First-principles data

When a pair of neutral Ba and Bi atoms in vacuum (lowest electronic state found, relative to the separated-atom limit) is calculated with scalar-relativistic CCSD(T) (remark: not checked against measurements; lacks spin-orbit coupling, which matters here), the potential energy of interaction with the atoms 2 Å apart is 10.86 eV, the potential energy of interaction with the atoms 2.2 Å apart is 4.785 eV, the potential energy of interaction with the atoms 2.4 Å apart is 1.602 eV, the potential energy of interaction with the atoms 2.6 Å apart is 0.103 eV and the potential energy of interaction with the atoms 2.8 Å apart is -0.467 eV.
We ran scalar-relativistic Hartree-Fock on a pair of neutral Ru and Au atoms in vacuum (lowest electronic state found, relative to the separated-atom limit) (remark: not checked against measurements) and found that its potential energy of interaction with the atoms 0.4 Å apart is 7869.4 eV, its potential energy of interaction with the atoms 0.45 Å apart is 5468.2 eV, its potential energy of interaction with the atoms 0.5 Å apart is 3896.6 eV, its potential energy of interaction with the atoms 0.6 Å apart is 2135.1 eV, its potential energy of interaction with the atoms 0.7 Å apart is 1234.6 eV and its potential energy of interaction with the atoms 0.8 Å apart is 723.6 eV.
When a pair of neutral Br and Pb atoms in vacuum (lowest electronic state found, relative to the separated-atom limit) is calculated with scalar-relativistic r2SCAN (remark: not checked against measurements; lacks spin-orbit coupling, which matters here), the potential energy of interaction with the atoms 1.8 Å apart is 6.712 eV, the potential energy of interaction with the atoms 2 Å apart is 0.606 eV, the potential energy of interaction with the atoms 2.2 Å apart is -2.158 eV and the potential energy of interaction with the atoms 2.4 Å apart is -3.253 eV.
When a pair of neutral Hf and Au atoms in vacuum (lowest electronic state found, relative to the separated-atom limit) is calculated with scalar-relativistic MP2 (remark: not checked against measurements), the potential energy of interaction with the atoms 0.45 Å apart is 7525.8 eV, the potential energy of interaction with the atoms 0.9 Å apart is 490.2 eV and the potential energy of interaction with the atoms 1 Å apart is 295.6 eV.
When a pair of neutral Tc and Os atoms in vacuum (lowest electronic state found, relative to the separated-atom limit) is calculated with scalar-relativistic ωB97M-V (remark: not checked against measurements), the potential energy of interaction with the atoms 0.35 Å apart is 10865.7 eV, the potential energy of interaction with the atoms 0.4 Å apart is 7446.3 eV, the potential energy of interaction with the atoms 0.45 Å apart is 5179.3 eV, the potential energy of interaction with the atoms 0.5 Å apart is 3655.5 eV, the potential energy of interaction with the atoms 0.6 Å apart is 1962.4 eV and the potential energy of interaction with the atoms 0.7 Å apart is 1125.0 eV.
When a pair of neutral F and Sn atoms in vacuum (lowest electronic state found, relative to the separated-atom limit) is calculated with scalar-relativistic Hartree-Fock (remark: not checked against measurements), the potential energy of interaction with the atoms 1.1 Å apart is 45.90 eV, the potential energy of interaction with the atoms 1.2 Å apart is 26.03 eV, the potential energy of interaction with the atoms 1.3 Å apart is 13.69 eV, the potential energy of interaction with the atoms 1.4 Å apart is 6.191 eV, the potential energy of interaction with the atoms 1.5 Å apart is 1.742 eV and the potential energy of interaction with the atoms 1.6 Å apart is -0.810 eV.
When a pair of neutral Cs and Ta atoms in vacuum (lowest electronic state found, relative to the separated-atom limit) is calculated with scalar-relativistic r2SCAN (remark: not checked against measurements; lacks spin-orbit coupling, which matters here), the potential energy of interaction with the atoms 2 Å apart is 5.481 eV, the potential energy of interaction with the atoms 2.2 Å apart is 2.048 eV, the potential energy of interaction with the atoms 2.4 Å apart is 0.372 eV, the potential energy of interaction with the atoms 2.6 Å apart is -0.360 eV and the potential energy of interaction with the atoms 2.8 Å apart is -0.797 eV.
When a pair of neutral H and Si atoms in vacuum (lowest electronic state found, relative to the separated-atom limit) is calculated with scalar-relativistic PBE0 (remark: not checked against measurements), the potential energy of interaction with the atoms 0.25 Å apart is 233.6 eV, the potential energy of interaction with the atoms 0.3 Å apart is 163.3 eV, the potential energy of interaction with the atoms 0.35 Å apart is 120.3 eV, the potential energy of interaction with the atoms 0.4 Å apart is 92.00 eV, the potential energy of interaction with the atoms 0.45 Å apart is 71.89 eV and the potential energy of interaction with the atoms 0.5 Å apart is 56.73 eV.